Simulation summary

DFT-r2SCAN gives C1 Th1 Zn1 [Cmcm] a net spin moment of 0.00 μB per atom.
DFT-HSE06 gives Li2Be(CN2)2 [Ccce] a net spin moment of 0.00 μB per atom.
DFT-r2SCAN predicts that Ba1 Br6 O2 U1 [P1] has a mean atomic volume of 33.5 Å³ per atom.
DFT-r2SCAN predicts that Ba2 O6 Sn1 Zr1 [Fm-3m] has a net spin moment of 0.00 μB per atom.
r²SCAN+rVV10 predicts that rubidium germanium bromide [Amm2] has a net spin moment of 0.00 μB per atom.
DFT-r2SCAN predicts that Au1 In4 Li1 [I422] has a mean atomic volume of 21.8 Å³ per atom.
DFT-r2SCAN gives LiAlSi2O6 [C2/c] a mass per unit volume of 3.18 g/cc, an E_compound − E_competing phases of 6 meV atom⁻¹ and an E_coh of 6.17 eV/atom. Experiment gives LiAlSi2O6 (C2/c) a density of 3.13 g/cm³ (spodumene).
r²SCAN+rVV10 predicts that LiH [P63/mmc] has a mass per unit volume of 0.71 g/cc and an E_coh of 2.43 eV/atom. As measured, LiH (Fm-3m) has a density of 0.775 g/cm³ (298 K, X-ray lattice constant) and a cohesive energy of 467.56 kJ/mol (298 K).